Simulation summary

Compound & Space group & Case & Theory & Result & lab value \\
\hline
NbSnS$_2$Se$_2$ & Cm, No. 8 & - & r2SCAN+D3(BJ) & lattice parameter a 13.51 angstrom; length of lattice vector b 3.612 angstrom; c 6.573 angstrom; mass per unit volume 5.135 g/cm^3; mean nearest-neighbour distance 2.526 angstrom; cell angle beta (conventional cell) 119.0 ° & - \\
Hf$_2$W & Cmmm, No. 65 & +1.2% uniaxial strain along [010] & PBEsol & lattice parameter a 3.277 angstrom; length of lattice vector b 14.57 angstrom; c 4.786 angstrom; mass per unit volume 15.72 g/cm^3; mean nearest-neighbour distance 2.812 angstrom; minimum distance from W to its nearest neighbors 2.639 angstrom & - \\
cubic In$_2$Ge$_2$O$_7$ & - & - & r2SCAN & lattice parameter a 9.755 angstrom; mass per unit volume 6.968 g/cm^3; mean nearest-neighbour distance 1.949 angstrom; minimum distance from In to its nearest neighbors 2.112 angstrom; longest In bond length in the first coordination shell 2.112 angstrom & - \\
ordered Hf$_{0.5}$Zr$_{0.5}$O$_2$ & P$\bar{3}$m1, No. 164 & - & PBE+D3(BJ) & lattice parameter a 3.246 angstrom; c 18.42 angstrom; mass per unit volume 6.591 g/cm^3; mean nearest-neighbour distance 2.108 angstrom; minimum distance from Zr to its nearest neighbors 2.112 angstrom; longest Zr bond length in the first coordination shell 2.113 angstrom & - \\
2H-SnS$_2$ & - & - & PBE+D3(BJ) & lattice parameter a 3.667 angstrom; c 5.800 angstrom; mass per unit volume 4.495 g/cm^3; mean nearest-neighbour distance 2.582 angstrom; minimum distance from S to its nearest neighbors 2.582 angstrom; longest S bond length in the first coordination shell 2.582 angstrom & a = 3.64 Å (hP3), density 4.5 g/cm³ (hexagonal) \\
Ba$_3$Zr$_2$TiO$_9$ & P4/mmm, No. 123 & +1% uniaxial strain along [110] & r2SCAN & lattice parameter a 4.167 angstrom; c 12.35 angstrom; mass per unit volume 6.092 g/cm^3; mean nearest-neighbour distance 2.213 angstrom; minimum distance from Ba to its nearest neighbors 2.847 angstrom; longest Ba bond length in the first coordination shell 2.979 angstrom & - \\
Mg$_2$LaTaO$_6$ & R$\bar{3}$, No. 148 & - & PBEsol & lattice parameter a 5.567 angstrom; c 14.28 angstrom; mass per unit volume 6.039 g/cm^3; mean nearest-neighbour distance 2.044 angstrom; minimum distance from La to its nearest neighbors 2.398 angstrom; longest La bond length in the first coordination shell 2.398 angstrom & - \\
BiI3-type FeCl$_3$ & - & - & rVV10 & lattice parameter a 6.120 angstrom; c 16.91 angstrom; mass per unit volume 2.946 g/cm^3; mean nearest-neighbour distance 2.350 angstrom & a = 6.065 Å (hexagonal, 298 K), density 2.898 g/cm³ (298 K) \\